compound & space group & system & method & remark & result & experimental value \\
\hline
alpha-CTa2 & P-3m1 & - & PBEsol & - & bulk modulus 274 GPa & - \\
hexagonal Ta2NbN3 & P63/mmc & - & r²SCAN & doubtful: it includes the strain energy of another functional's geometry & formation energy -1.11 eV per atom & - \\
tetragonal AgIn & P4/mmm & +1.2% biaxial strain in the (001) plane & r2SCAN+D4 & - & volume 20.4 Å³ per atom & - \\
trigonal ordered AlP0.5As0.5 & P3m1 & +3.6% biaxial strain in the (0001) plane & GW (G₀W₀@LDA) & - & theoretical band gap 1.74 eV & - \\
monoclinic Cs4SbFeO5 & Cm & - & PBE+U & - & lattice constant a 11.29 Å; lattice constant b 6.978 Å; lattice constant c 8.345 Å; β of the conventional cell 100.1 ° & - \\
Ge2Sc2Te5 & P-3m1 & on the lattice of Ge2Ga2Te5 & HSE03 & - & theoretical smallest direct gap 0.747 eV & - \\
PbSe & - & two-dimensional (2D) nanosheet, +1% uniaxial strain in its plane, at right angles to a shortest lattice vector, other dimensions held & PBEsol & without LO-TO splitting & highest zone-center phonon frequency 172 cm⁻¹ & - \\
orthorhombic MoAg & Cmmm & -0.8% biaxial strain in the (100) plane & r²SCAN & - & theoretical band gap 0.00 eV & - \\
trigonal InBN2 & P3m1 & - & LDA & - & lowest optical phonon at the zone centre (negative if imaginary) 183.0 cm⁻¹ & - \\
tetragonal FeCo6Pt7 & P4/mmm & at 5 GPa & PBE & - & change in volume -2.165 % & - \\
monoclinic HfZr2N3 & P2/m & -0.75% biaxial strain in the (001) plane & r²SCAN & - & density of states within about 0.4 eV of the Fermi level 0.301 states/eV per atom; energy relative to the unstrained cell 1.971 meV/atom; mean in-plane stress, positive in tension -3.544 GPa & - \\
rhombohedral Ru3VO6 & R3 & - & PBE & doubtful & volume 10.4 Å³ per atom & - \\
cubic CdHgCo4O8 & F-43m & - & CHGNet 0.3.0 (machine-learned potential) & - & lowest optical phonon at the zone centre (negative if imaginary) 56.35 cm⁻¹ & - \\
FeB-type YNi & Pnma & - & PBE & - & density of states within about 0.2 eV of the Fermi level 0.751 states/eV per atom & - \\
rhombohedral NiPSe3 & R3 & +0.75% biaxial strain in the (0001) plane & rev-vdW-DF2 & - & volume 21.1 Å³ per atom & - \\
BaSrTiPbO6 & Pmm2 & +2.4% biaxial strain in the (001) plane & PET-OMat-S (machine-learned potential) & - & energy relative to the unstrained cell 11.44 meV/atom; mean in-plane stress, positive in tension 5.016 GPa & - \\
Rh2Sb & Fm-3m & - & MS2 & - & density of states within about 0.2 eV of the Fermi level 0.392 states/eV per atom; mean Fermi velocity 7.544 10⁵ m/s & - \\
L12 Fe3Ni & - & -3.6% biaxial strain in the (111) plane & EAM (force field) & - & energy relative to the unstrained cell 57.26 meV/atom; mean in-plane stress, positive in tension -28.26 GPa & - \\
rhombohedral ordered SnSe0.5Te0.5 & R-3m & +2.25% shear strain between [1-100] and [0001] & PBE & - & mean distance to the nearest neighbour 3.048 Å; shortest distance from Te to its first shell of neighbours 3.157 Å; longest distance from Te to its first shell of neighbours 3.201 Å & - \\
tetragonal Cd7Al & P4/mmm & - & r²SCAN & - & density 7.934 g/cm³; mean distance to the nearest neighbour 3.083 Å; lattice constant a 4.398 Å; lattice constant c 8.808 Å; mean distance from the Al site to its 12 nearest neighbours 3.086 Å & - \\
cubic Cs2S & Fm-3m & - & PBE & - & bulk modulus 13 GPa & Cs2S (Pnma): bulk modulus 6.7 GPa \\
tetragonal ordered MgSe0.25Te0.75 & P-4m2 & -0.75% biaxial strain in the (100) plane & TPSS & - & energy relative to the unstrained cell 0.679 meV/atom; mean in-plane stress, positive in tension -0.442 GPa & - \\
cubic ordered AlAs0.25P0.75 & P-43m & - & PBEsol & - & density 2.724 g/cm³; mean distance to the nearest neighbour 2.383 Å; lattice constant a 5.519 Å; mean distance from the P site to its 4 nearest neighbours 2.377 Å & - \\
TiTa & Cmmm & -2.4% uniaxial strain along [100], other dimensions held & EAM (force field) & - & energy relative to the unstrained cell 5.422 meV/atom; uniaxial stress, positive in tension -4.073 GPa & - \\